Relaxed structures from a DFT study of the reaction O-AlMe(OiPr)* + OH → O-Al(OH)(OiPr)* + Me (ligand's substitution by a radical; following O-H* + AlMe2(OiPr) → O-AlMe(OiPr)* + CH4; the grafted Al is bonded to one O and one OH of the surface) on hydroxylated α-Al2O3(0001), with 15.3 bridging OH per nm²

They can include metastable forms and reference structures, such as a clean host or a free molecule. Learned potentials proposed many of the starting structures, and made any amorphous part.

A slab (Al50C3H28O86), relaxed in r2SCAN+rVV10 with the first 35 atoms held:
167
Lattice="12.5758 0 0 -6.2879 10.891 0 0 0 25" pbc="T T F"
Al 0.001 0 6
Al 8.085 1.556 6
Al 3.594 3.112 6
Al -0.897 4.668 6
Al 7.187 6.224 6
Al 2.696 7.78 6
Al -1.796 9.335 6
O 11.002 0.59 6.137
O 1.299 1.069 6.137
O 3.871 1.453 6.137
O 6.511 2.146 6.137
O 9.383 2.625 6.137
O -0.621 3.009 6.137
O 2.019 3.702 6.137
O 4.892 4.181 6.137
O 7.464 4.565 6.137
O -2.472 5.258 6.137
O 0.401 5.737 6.137
O 2.972 6.121 6.137
O 5.612 6.814 6.137
O -4.091 7.293 6.137
O -1.519 7.677 6.137
O 1.121 8.369 6.137
O 3.994 8.848 6.137
O 6.565 9.233 6.137
O -3.37 9.925 6.137
O -0.498 10.404 6.137
O 2.074 10.788 6.137
Al 5.39 1.038 7.002
Al 0.899 2.594 7.002
Al 8.984 4.149 7.002
Al 4.492 5.705 7.002
Al 0.001 7.261 7.002
Al -4.49 8.817 7.002
Al 3.594 10.373 7.002
Al 2.695 0.517 7.28
Al 10.779 2.075 7.281
Al 6.291 3.631 7.282
Al 1.795 5.187 7.277
Al -2.694 6.743 7.281
Al 5.392 8.298 7.283
Al 0.899 9.857 7.281
O 4.277 0.068 8.283
O 6.79 0.562 8.281
O 9.6 0.933 8.28
O -0.214 1.614 8.28
O 2.299 2.109 8.271
O 5.109 2.491 8.281
O 7.868 3.178 8.283
O 10.381 3.669 8.276
O 0.612 4.042 8.273
O 3.376 4.734 8.282
O 5.889 5.226 8.281
O 8.7 5.6 8.281
O -1.119 6.294 8.272
O 1.401 6.789 8.273
O 4.206 7.155 8.281
O 6.972 7.843 8.281
O -3.092 8.339 8.278
O -0.283 8.716 8.282
O 2.477 9.403 8.284
O 4.992 9.892 8.28
O -4.773 10.265 8.278
Al 3.597 3.102 9.143
Al -0.906 4.67 9.149
Al 2.693 7.784 9.148
Al 8.089 1.559 9.155
Al 7.192 6.222 9.155
Al -1.8 9.339 9.155
Al -6.282 10.88 9.154
Al 5.392 1.039 9.619
Al 0.887 2.572 9.599
Al 8.984 4.155 9.622
Al 4.495 5.709 9.608
Al -0.016 7.28 9.603
Al -4.485 8.812 9.617
Al 3.596 10.377 9.614
O 2.208 3.572 10.431
O 0.208 5.643 10.412
O 8.365 0.128 10.464
O 11.191 0.477 10.471
O 1.121 0.956 10.464
O 3.873 1.68 10.47
O 6.69 2.04 10.48
O 9.2 2.524 10.472
O -0.614 3.227 10.457
O 4.691 4.086 10.481
O 7.458 4.789 10.47
O -2.278 5.141 10.473
O 2.955 6.345 10.463
O 5.797 6.706 10.464
O 8.305 7.183 10.475
O -1.524 7.904 10.466
O 1.304 8.253 10.484
O 3.812 8.738 10.465
O 6.57 9.454 10.465
O -3.18 9.813 10.47
O -0.675 10.299 10.471
Al 1.754 5.151 11.236
Al 2.708 0.514 11.4
Al 10.789 2.074 11.398
Al 6.283 3.635 11.409
Al -2.683 6.725 11.416
Al 5.403 8.299 11.393
Al 0.914 9.867 11.388
Al -0.011 0.022 11.727
Al 8.069 1.589 11.73
Al 3.559 3.144 11.719
Al -0.87 4.66 11.739
Al 7.163 6.245 11.725
Al 2.702 7.806 11.727
Al -1.802 9.339 11.723
O 6.944 0.45 12.616
O 9.607 1.103 12.575
O -0.406 1.542 12.625
O 2.436 2.019 12.596
O 5.081 2.695 12.594
O 7.655 3.104 12.635
O -2.009 3.539 12.623
O 0.68 4.335 12.576
O 3.094 4.726 12.591
O 6.017 5.126 12.601
O 8.686 5.763 12.59
O -1.301 6.201 12.554
O 4.225 7.307 12.558
O 6.766 7.768 12.629
O -2.939 8.222 12.616
O -0.248 8.876 12.59
O 2.288 9.33 12.615
O 5.142 9.779 12.602
O -4.759 10.438 12.573
O -2.208 10.866 12.629
H 4.824 0.597 12.666
H 0.344 2.163 12.662
H 8.395 3.734 12.671
H 3.857 5.334 12.652
O 1.574 6.718 12.722
H 0.698 7.163 12.729
H 7.52 8.382 12.652
H 3.039 9.946 12.652
H 7.338 0.178 13.448
H -1.597 3.273 13.45
H 5.5 9.5 13.447
H 9.772 1.382 13.476
H 2.759 1.806 13.475
H 5.217 2.95 13.507
H 6.353 4.873 13.464
H 8.819 6.029 13.499
H -1.068 6.211 13.506
H 4.374 7.485 13.486
H -2.582 7.999 13.478
H -0.131 9.229 13.473
H -4.592 10.684 13.482
Al 1.476 5.211 13.886
O 0.038 5.824 14.785
O 2.583 4.757 15.151
H 0.41 8.431 15.416
H -1.887 7.425 15.723
H 1.852 7.497 15.832
H 2.258 4.836 16.048
C -0.014 6.413 16.056
C 0.815 7.693 16.116
H -2.055 5.77 16.34
C -1.468 6.686 16.416
H 0.391 5.714 16.811
H 0.807 8.13 17.117
H -1.566 7.084 17.428

A slab (Al50C3H28O86), relaxed in r2SCAN+rVV10 with the first 35 atoms held:
167
Lattice="12.5758 0 0 -6.2879 10.891 0 0 0 25" pbc="T T F"
Al 0.001 0 6
Al 8.085 1.556 6
Al 3.594 3.112 6
Al -0.897 4.668 6
Al 7.187 6.224 6
Al 2.696 7.78 6
Al -1.796 9.335 6
O 11.002 0.59 6.137
O 1.299 1.069 6.137
O 3.871 1.453 6.137
O 6.511 2.146 6.137
O 9.383 2.625 6.137
O -0.621 3.009 6.137
O 2.019 3.702 6.137
O 4.892 4.181 6.137
O 7.464 4.565 6.137
O -2.472 5.258 6.137
O 0.401 5.737 6.137
O 2.972 6.121 6.137
O 5.612 6.814 6.137
O -4.091 7.293 6.137
O -1.519 7.677 6.137
O 1.121 8.369 6.137
O 3.994 8.848 6.137
O 6.565 9.233 6.137
O -3.37 9.925 6.137
O -0.498 10.404 6.137
O 2.074 10.788 6.137
Al 5.39 1.038 7.002
Al 0.899 2.594 7.002
Al 8.984 4.149 7.002
Al 4.492 5.705 7.002
Al 0.001 7.261 7.002
Al -4.49 8.817 7.002
Al 3.594 10.373 7.002
Al 2.695 0.517 7.28
Al 10.78 2.075 7.281
Al 6.291 3.631 7.282
Al 1.796 5.187 7.276
Al -2.694 6.743 7.281
Al 5.392 8.298 7.282
Al 0.899 9.857 7.281
O 4.278 0.068 8.284
O 6.79 0.562 8.281
O 9.6 0.934 8.28
O -0.214 1.614 8.279
O 2.299 2.109 8.271
O 5.109 2.491 8.281
O 7.868 3.178 8.283
O 10.381 3.67 8.276
O 0.613 4.042 8.272
O 3.377 4.734 8.282
O 5.889 5.226 8.282
O 8.7 5.6 8.281
O -1.12 6.294 8.271
O 1.402 6.789 8.273
O 4.206 7.155 8.282
O 6.972 7.843 8.281
O -3.091 8.34 8.279
O -0.283 8.716 8.283
O 2.477 9.403 8.284
O 4.992 9.892 8.28
O -4.772 10.265 8.278
Al 3.597 3.102 9.143
Al -0.905 4.67 9.147
Al 2.693 7.784 9.148
Al 8.089 1.559 9.154
Al 7.192 6.222 9.156
Al -1.799 9.339 9.157
Al -6.281 10.88 9.154
Al 5.392 1.039 9.621
Al 0.888 2.571 9.598
Al 8.984 4.156 9.622
Al 4.496 5.709 9.607
Al -0.016 7.281 9.603
Al -4.483 8.813 9.618
Al 3.596 10.377 9.614
O 2.21 3.574 10.428
O 0.208 5.644 10.407
O 8.366 0.128 10.463
O 11.192 0.476 10.47
O 1.122 0.957 10.464
O 3.873 1.681 10.472
O 6.691 2.041 10.48
O 9.2 2.524 10.471
O -0.615 3.226 10.454
O 4.69 4.088 10.483
O 7.458 4.789 10.469
O -2.279 5.14 10.475
O 2.955 6.345 10.464
O 5.797 6.706 10.465
O 8.305 7.184 10.475
O -1.524 7.905 10.465
O 1.305 8.253 10.485
O 3.813 8.738 10.464
O 6.571 9.454 10.464
O -3.179 9.814 10.473
O -0.674 10.299 10.473
Al 1.751 5.15 11.229
Al 2.71 0.515 11.404
Al 10.789 2.072 11.392
Al 6.283 3.636 11.409
Al -2.682 6.727 11.416
Al 5.405 8.3 11.391
Al 0.915 9.867 11.391
Al -0.009 0.021 11.726
Al 8.069 1.59 11.728
Al 3.559 3.147 11.721
Al -0.874 4.66 11.736
Al 7.164 6.245 11.726
Al 2.705 7.805 11.726
Al -1.799 9.339 11.728
O 6.943 0.451 12.611
O 9.608 1.102 12.573
O -0.402 1.544 12.624
O 2.432 2.024 12.591
O 5.081 2.697 12.594
O 7.656 3.104 12.636
O -2.003 3.532 12.631
O 0.678 4.332 12.564
O 3.092 4.734 12.596
O 6.019 5.126 12.603
H 3.855 5.344 12.647
O 8.685 5.761 12.588
O -1.309 6.195 12.551
O 4.226 7.308 12.559
O 6.768 7.769 12.629
O -2.937 8.222 12.619
O -0.243 8.869 12.591
O 2.291 9.33 12.614
O 5.144 9.779 12.602
H 3.04 9.949 12.649
O -4.758 10.439 12.575
O -2.207 10.865 12.631
H 4.824 0.598 12.669
H 0.351 2.16 12.651
H 8.394 3.736 12.672
O 1.576 6.72 12.728
H 0.713 7.191 12.743
H 7.522 8.382 12.652
H 7.327 0.185 13.45
H -1.558 3.233 13.429
H 5.507 9.5 13.446
H 9.768 1.384 13.474
H 2.718 1.845 13.49
H 5.218 2.943 13.509
H 6.361 4.87 13.462
H 8.827 6.024 13.498
H -1.004 6.264 13.481
H 4.372 7.508 13.484
H -2.582 7.991 13.48
H -0.123 9.185 13.488
H -4.589 10.685 13.484
Al 1.468 5.21 13.878
O 0.092 5.978 14.763
O 2.466 4.554 15.144
H -2.325 4.947 15.057
H -2.331 6.611 15.682
C -1.991 5.587 15.877
H 2.161 4.676 16.043
C -0.469 5.569 15.985
H -0.164 4.533 16.215
H -2.465 5.248 16.801
H -0.306 7.499 16.923
C 0.011 6.47 17.115
H 1.102 6.465 17.173
H -0.39 6.156 18.081
